Computed values

A neutral Mo vacancy (site 2 of 4) in TaMo15 (space group Pm-3m) (32-atom cell, Ta-rich) was studied in DFT-PBEsol, where its E_form equals 3.19 eV.